Calculated properties

According to HSE06 ΔSCF on r²SCAN+rVV10 geometries, a Zr atom (in a molecule with no bond to the surface; bonded to 4 N) of intact adsorbed Zr(NEtMe)4 on NH2/NH-terminated β-Si3N4(0001) with 6.0 NH2 nm⁻² and 6.0 NH nm⁻² (coverage 0.67 per nm²) (remark: its lab check passed, but had no case like this; its calibration, in a metal, may not carry over; less sure for a transition metal in a compound) has a binding energy E_b of the zirconium 3d5/2 level with respect to the vacuum level of the surface without adsorbates (calibrated to one measured line) of 184.61 eV.